First-principles data

When H segregant at the coincidence interface between Cu(111) and β-Si3N4(0001) (areal solute density 1/0.50 nm⁻², commensurate 9:1 surface cells, θ = 0°, ε(Si3N4) = -0.3%, -0.3%) is calculated with DFT (r2SCAN) (remark: this method missed its lab check; an idealized interface, with no sites tried inside the Si3N4; the fracture surfaces are metastable; the conductor would break within itself first), the Rice-Wang change in work of separation per solute atom, solute on the Cu fracture surface (negative if embrittling) is -0.52 eV and the segregation-induced change in ideal work of fracture per unit area, solute ending up on the Cu fracture surface is -0.17 J m⁻².